Calculated properties

Task: estimate the r2SCAN+rVV10 result for the reaction P-O + HF → P-F + H-O of one molecule with one P-O bond in P-doped silica glass (PSG, atomic P/Si = 1/8, Si32P4O74 supercell) (at one 1.58 Å bond picked for a low transition state, with the attacked P bonded to 4 O, and the leaving O to 2 P at an angle of 132° to the bond, with the molecule beside it, before it reacts) (remark: the glass is a bond-switching model; other bonds change too; the molecule is no longer intact at the start).
Answer: distance from the attacked P to the leaving O 1.71 Å, distance from the attacked P to the molecule's F 1.65 Å, distance from the molecule's F to the transferred H 3.18 Å and distance from the leaving O to the transferred H 2.16 Å